[CCSD(T)//PBE0-D3(BJ)] gas-phase reaction ZrEt4 + H2O → ZrEt3(OH) + C2H6 (remark: not checked against measurements; the reactants first form a complex; the barrier from the reactants' complex may be much higher): enthalpy of activation, ΔH‡, at T = 298 K for a single step, with separated reactants as the zero of enthalpy = -23.9 kJ/mol
[rev-vdW-DF2] RhCl(PF3)(a) → RhCl(a) + PF3(a) on iodine-precovered rhodium (111) at 4.0 I nm⁻², slab cell with a surface area of 1.01 nm² (remark: the barrier may be too high, as the path starts above the reactants' lowest state): length of the breaking Rh-P bond in the transition state = 2.93 angstrom, abs(ν_imag) at the TS, rigid slab = 61 1/cm, net Bader charge of the adsorbate at the transition state = -0.35 e, ZPE(TS) − ZPE(reactant state) = -0.01 eV
[rev-vdW-DF2] Al(CH3CH(CH2)CH3)2F* → Al(CH3CH(CH2)CH3)F* + CH3CH(CH2)CH3* on the Al/Rh-terminated RhAl(110) surface: length of the breaking Al-C bond in the transition state = 2.94 angstrom, abs(ν_imag) at the TS, rigid slab = 81 1/cm, net Bader charge of the adsorbate at the transition state = 0.08 e, ZPE(TS) − ZPE(reactant state) = 0.05 eV
[rev-vdW-DF2] pseudomorphic Nb on Re(0001) (remark: the same calculation in r2SCAN+rVV10 missed its lab check on wetting; the program warned about an electronic state): average energy per atom to desorb the whole first monolayer as free atoms = 7.29 eV
[r2SCAN+rVV10] GaN(10-10) with all Ga on-top sites singly occupied by NH2 and all N on-top sites by H, band of the scissor of NH2 bonded to Ga (6 modes per cell), 1.0 nm² per periodic cell: lower end of the band's harmonic frequency range = 1554 1/cm, highest harmonic frequency in the band = 1599 1/cm
[rev-vdW-DF2//r2SCAN+rVV10] amorphous Si3N4 film surface with NH2 and NH site densities of 4.3 and 4.3 nm⁻², respectively, reaction N-H* + HfCp(NMe2)3 → N-Hf(C5H5)(NMe2)2* + HNMe2 (HfCp(NMe2)3 = (cyclopentadienyl)tris(dimethylamido)hafnium) at a full inhibitor layer of 1,2,4-triazole (bound by triazole + NH2* → C2H2N3* + NH3; 3.4 per nm²), less one molecule per cell,, in-plane cell area 1.16 nm² (remark: not checked against measurements; a lower path may exist; an unconfirmed saddle; its edge-sharing tetrahedra may be unusually reactive; one patch of a glass that a learned potential made; the slab has a lower form): ETS relative to the separated reactants = 0.47 eV, activation barrier from the adsorbed state = 1.54 eV, change in transition-state energy due to the inhibitor (inhibited − uninhibited, most favorable site on each) = 0.77 eV
[HSE06-D3(BJ)//r2SCAN+rVV10] amorphous SiO2 with 4.1 OH per nm², tricarbonyl(trimethylenemethane)ruthenium adsorbed on a full inhibitor layer of tris(dimethylamino)(methyl)silane (bound by SiMe(NMe2)3 + H* → SiC5H15N2* + C2H7N; 1.4 per nm²), less one molecule per cell,, 1.45 nm² cell (remark: not checked against measurements; one patch of a glass that a learned potential made; the slab has a lower form): molecular ΔE_ads (negative for binding) = -0.85 eV
[r2SCAN+rVV10//rev-vdW-DF2] splitting of chemisorbed Al(CH3)3F into adsorbed Al(CH3)3 and a fluorine adatom on Al-terminated Al3Ta(110) (remark: the same calculation in rev-vdW-DF2 missed its lab check; only an estimate, as no saddle converged): ETS − EIS, with the adsorbed reactant as initial state = 0.73 eV
[r2SCAN] amorphous In-Ga-Zn-O (In:Ga:Zn = 4:1:1), O atom (bonded to 4 In; 2.88 Å from the defect) at interstitial H (charge -1; as H on metal; nearest metals In at 1.9 Å, In at 2.1 Å, In at 2.9 Å, In at 3.0 Å and Zn at 3.4 Å) (remark: such values missed their lab check; a learned potential made the glass; usually not the lowest form at this charge): electric quadrupole coupling constant C_Q of the O-17 nucleus = -2.45 MHz, electric field gradient asymmetry parameter = 0.57
[r2SCAN+rVV10] BSG oxide with a 4:15 B-to-Si atomic ratio (simulation cell Si30B8O72), reaction B-O + HF → B-F + H-O of one molecule with one B-O bond, one typical site, bond length 1.36 Å, attacked B bound to 3 O, leaving O bound to 1 B and 1 Si with a bond angle of 145°, in the transition state (remark: the glass is a bond-switching model; the attacked bond doesn't fully break): ν_imag (rest of the glass frozen) = 869 1/cm, separation between the B under attack and the departing O = 1.52 angstrom, distance between the attacked B and the F of the molecule = 1.70 angstrom, distance d(F–H) between the molecule's F and the H being transferred = 1.17 angstrom, distance of the transferred hydrogen atom from the leaving oxygen atom = 1.20 angstrom
[PBE0-D3(BJ) on r2SCAN+rVV10 geometries] non-crystalline GeS2, reaction S-S + HF → S-F + H-S of one molecule with one S-S bond, at one 2.05 Å bond picked as typical, with the attacked S bonded to 1 S and 1 Ge, and the leaving S to 2 S at an angle of 107° to the bond (remark: not checked against measurements; a learned potential made the glass): energy of the pre-reaction complex relative to the gas-phase molecule and the bare glass = -0.29 eV
[r2SCAN] Y-doped In2O3 (Ia-3, 9.5×10²⁰ cm⁻³, 3.12% of In sites substituted), neutral impurity under periodic boundary conditions, site surrounded by 6 O, site-symmetry group 2, cell held at the undoped r2SCAN lattice, without spin-orbit coupling (remark: not checked against measurements): theoretical undoped host band gap = 1.647 eV
[LAK on r2SCAN geometries] amorphous In-Ga-Zn-O (In:Ga:Zn = 1:3:2), O atom (bonded to 1 In, 1 Ga and 2 Zn; 3.06 Å from the defect) at interstitial H (charge +1; as a hydroxyl; nearest metals Zn at 2.4 Å, In at 2.5 Å, In at 2.8 Å, Ga at 2.9 Å and Zn at 2.9 Å) (remark: such values missed their lab check; a learned potential made the glass): electric quadrupole coupling constant C_Q of the O-17 nucleus = 1.36 MHz
[r2SCAN+rVV10] Si(001) 2×1 surface, H-terminated away from the reaction site, with one Sb atom in the nearest top-layer site of the same kind not bonded to the reaction site, reaction Cl* + H* → HCl(g) (recombinative desorption) at neighbouring atoms of two dimers in one row (Si-Cl and Si-H), Sb left uncapped by H, simulation cell 2.36 nm² in area: ΔE_ZPE of activation = -0.08 eV, zero-point vibrational energy (ZPVE) correction to the reaction energy for forming the separated products = -0.08 eV
[transition-state theory with Eckart tunneling on ωB97M-V//ωB97X-D3(BJ)] the gas-phase abstraction GeH4 + H → GeH3 + H2: log10 of the reaction efficiency k/k_coll at 100 °C in the high-pressure limit = -2.7, log10 of the reaction efficiency k/k_coll at 200 °C in the high-pressure limit = -2.4, log10 of the reaction efficiency k/k_coll at 300 °C in the high-pressure limit = -2.1, log10 of the reaction efficiency k/k_coll at 400 °C in the high-pressure limit = -1.9
[r2SCAN] amorphous In-Ga-Zn-O (In:Ga:Zn = 2:1:1), O atom (bonded to 1 In, 2 Ga and 1 Zn at 1.84 to 2.44 Å), melt-quench model no. 2, without defects (remark: such values missed their lab check; a learned potential made the glass): electric quadrupole coupling constant C_Q of the O-17 nucleus = -3.43 MHz, electric field gradient asymmetry parameter = 0.80